DFT results

Crystal	System	Theory	Remark	183W isotropic hyperfine interaction at the main spin-bearing atom, charge state +1 [MHz]
W at the Hf site near the interface of a-HfO2 on ML WSe2	d = 3.4 Å from interface 1 into a-HfO2, local coordination 6 × O	HSE06+D3(BJ)	one site in one model; this method missed its lab check	29.6
Ga-site W with added H close to the a-SiO2/a-InGaZnO4 interface	within non-crystalline InGaZnO4, 0.3 Å from interface no. 1	hybrid DFT (HSE06)	one site in one model; the passivant doesn't stay bonded at the defect; this method missed its lab check	-64.4